DFT results

According to r2SCAN, Hf2LaKO6 in Amm2, No. 38 has a hole mass (harmonic mean over directions) of 1.369 m_e.
According to optB88-vdW, CdNa4As2 in R-3m, No. 166 (+2.4% biaxial strain in the (0001) plane) has a hole mass (harmonic mean over directions) of 0.629 m_e, an energy relative to the unstrained cell of 5.212 meV/atom and a mean in-plane stress, positive in tension of 1.144 GPa.
At the LDA level, CdHgMgS3 in P3m1, No. 156 shows a hole mass (harmonic mean over directions) of 0.251 m_e.
According to GLLB-SC, SnZnRb2Te4 in I-42m, No. 121 (-0.5% uniaxial strain along [001]) has a hole mass (harmonic mean over directions) of 0.772 m_e.
At the PBEsol level, SnLi8GeO8 in Amm2, No. 38 (+1.5% shear strain between [010] and [001]) shows a hole mass (harmonic mean over directions) of 1.501 m_e, a median energy of the optical transitions of 9.076 eV, an energy relative to the unstrained cell of 0.290 meV/atom and a shear stress of 0.616 GPa.
According to PBEsol, tetragonal MoBaO4 (remark: doubtful) has a hole mass (harmonic mean over directions) of 3.036 m_e.
According to r2SCAN, Ga2TeSe4 in I4/m, No. 87 (+1% uniaxial strain along [001]) has a hole mass (harmonic mean over directions) of 1.089 m_e, an energy relative to the unstrained cell of 0.590 meV/atom and a uniaxial stress, positive in tension of 0.771 GPa.
According to r2SCAN+D3(BJ), CS2 in P4_2/mnm, No. 136 (at 4 GPa) (remark: doubtful) has a hole mass (harmonic mean over directions) of 0.654 m_e.
According to r2SCAN, AlAgSiO4 in I-4, No. 82 has a hole mass (harmonic mean over directions) of 4.284 m_e.
At the r2SCAN level, GaAlZn2Ag2Se6 in P1, No. 1 (-4.5% uniaxial strain along [010], other dimensions held) shows a hole mass (harmonic mean over directions) of 0.827 m_e, an energy relative to the unstrained cell of 15.68 meV/atom and a uniaxial stress, positive in tension of -4.716 GPa.
At the MVS level, Zn5CdSe2Te4 in P3m1, No. 156 shows a hole mass (harmonic mean over directions) of 0.462 m_e.
At the rev-vdW-DF2 level, K2O in P4_2/mnm, No. 136 (remark: doubtful) shows a hole mass (harmonic mean over directions) of 3.944 m_e.
At the AK13 level, Ga2SeS in P2/m, No. 10 (+1% uniaxial strain along [010]) shows a hole mass (harmonic mean over directions) of 0.804 m_e.
At the LDA level, AlAgGeSe4 in I-4, No. 82 shows a hole mass (harmonic mean over directions) of 0.258 m_e, a shear modulus (Hill average) of 19.95 GPa, a Young's modulus (Hill average) of 52.04 GPa, an elastic constant C11 of 60.14 GPa and an elastic constant C12 of 32.44 GPa.
At the PBEsol level, ZnHg2Mg2Te5 in I-4m2, No. 119 shows a hole mass (harmonic mean over directions) of 0.164 m_e.
At the LDA level, C3H9ClSi in P2_1/m, No. 11 (remark: doubtful) shows a hole mass (harmonic mean over directions) of 2.056 m_e.